First-principles data

DFT-LDA gives 1T-silicon ditelluride a mean atomic volume of 27 Å³/atom.